crystal	symmetry	case	method	remark	result
trigonal Ti3IrCo2 (10-10) surface	P-3m1	3.7 Å thick layer	PBEsol	-	near-Fermi-level density of states (DOS, window half-width ≈ 0.2 eV) 0.881 states/eV per atom; largest atomic spin magnetic moment 0.000 μ_B
cubic Ba2IrO6 (111) surface	Fm-3m	14.0 Å thick layer	PBEsol	-	near-Fermi-level density of states (DOS, window half-width ≈ 0.2 eV) 0.630 states/eV per atom
CuFeSb	-	(100) film, about 8 Å thick, with Au for the outermost Cu	rVV10	-	near-Fermi-level density of states (DOS, window half-width ≈ 0.2 eV) 0.686 states/eV per atom; degree of spin polarisation around EF -34.31 %; largest atomic spin magnetic moment 2.402 μ_B
L12 Ni3Ge	Pm-3m	(311) surface, 6.4 Å film	r2SCAN	-	near-Fermi-level density of states (DOS, window half-width ≈ 0.2 eV) 1.065 states/eV per atom
tetragonal ordered Hf0.5Zr2.5In2	P4/mmm	-	HISS	-	near-Fermi-level density of states (DOS, window half-width ≈ 0.2 eV) 0.535 states/eV per atom
tetragonal Mn2NiAl3	P4/mmm	-	optB86b-vdW	-	near-Fermi-level density of states (DOS, window half-width ≈ 0.2 eV) 0.547 states/eV per atom; degree of spin polarisation around EF -21.02 %; largest atomic spin magnetic moment 2.356 μ_B
hexagonal FeAl6Ge2 (10-10) surface	P-62m	17.5 Å thick layer	r2SCAN	-	near-Fermi-level density of states (DOS, window half-width ≈ 0.2 eV) 0.239 states/eV per atom
Sc4Ni2GaGe4	C2/m	(110) surface, 11.4 Å film	r2SCAN	-	near-Fermi-level density of states (DOS, window half-width ≈ 0.2 eV) 0.557 states/eV per atom
tetragonal Sc4Zr5 (110) surface	I4/mmm	6.7 Å thick layer	HSE06	-	near-Fermi-level density of states (DOS, window half-width ≈ 0.2 eV) 1.365 states/eV per atom
Hf2GaC	R-3m	(11-20) surface, 4.9 Å film	r²SCAN+SOC	-	near-Fermi-level density of states (DOS, window half-width ≈ 0.2 eV) 0.648 states/eV per atom
tetragonal AgIn8	I4/mmm	-	LDA	-	near-Fermi-level density of states (DOS, window half-width ≈ 0.2 eV) 0.456 states/eV per atom
tetragonal TaPd (110) surface	P4/mmm	5.9 Å thick layer	PBEsol	-	near-Fermi-level density of states (DOS, window half-width ≈ 0.2 eV) 0.755 states/eV per atom
tetragonal Ta5Mo4Ni (101) surface	P4/mmm	9.4 Å thick layer	v2-sregTM	-	near-Fermi-level density of states (DOS, window half-width ≈ 0.2 eV) 0.994 states/eV per atom
monoclinic CaAuGa (001) surface	C2/m	10.7 Å thick layer	r2SCAN	-	near-Fermi-level density of states (DOS, window half-width ≈ 0.2 eV) 0.376 states/eV per atom
Ba2La4As3N2	I4/mmm	(101) surface, 4.8 Å film	vdW-DF3-opt2	-	near-Fermi-level density of states (DOS, window half-width ≈ 0.2 eV) 0.552 states/eV per atom
potassium hexachlorotechnetate	-	slab model of the (111) surface, t ≈ 11 Å, outermost K atoms replaced with Rb	vdW-DF3-opt1	-	near-Fermi-level density of states (DOS, window half-width ≈ 0.2 eV) 1.282 states/eV per atom
tetragonal Ca5Au4Ge (101) surface	P4/mmm	10.4 Å thick layer	HSE06	-	near-Fermi-level density of states (DOS, window half-width ≈ 0.2 eV) 0.412 states/eV per atom
Ni3In	P63/mmc	(0001) surface, 6.2 Å film	r2SCAN	doubtful	near-Fermi-level density of states (DOS, window half-width ≈ 0.2 eV) 0.680 states/eV per atom; degree of spin polarisation around EF -45.92 %
cubic ScNi2Ga (110) surface	Fm-3m	8.4 Å thick layer	r2SCAN	-	near-Fermi-level density of states (DOS, window half-width ≈ 0.2 eV) 0.640 states/eV per atom
SrCu2In5	C2/m	(001) surface, 8.1 Å film	PBEsol	-	near-Fermi-level density of states (DOS, window half-width ≈ 0.2 eV) 0.444 states/eV per atom
TaNi2Te2	Pnma	sheet, 2 layers	LDA	-	near-Fermi-level density of states (DOS, window half-width ≈ 0.2 eV) 0.525 states/eV per atom
rhombohedral Ni2CuAl4 (11-20) surface	R3m	5.5 Å thick layer	HSE06	doubtful: the k-mesh, or the interpolation on it, may be too coarse	near-Fermi-level density of states (DOS, window half-width ≈ 0.2 eV) 0.344 states/eV per atom
Sr2CoPtO6	-	slab model of the (100) surface, ≈8-Å-thick layer	PBEsol	-	near-Fermi-level density of states (DOS, window half-width ≈ 0.2 eV) 0.590 states/eV per atom; degree of spin polarisation around EF -36.53 %; largest atomic spin magnetic moment 1.948 μ_B
orthorhombic BaSr2Zn4 (100) surface	Immm	8.8 Å thick layer	PBEsol	-	near-Fermi-level density of states (DOS, window half-width ≈ 0.2 eV) 0.847 states/eV per atom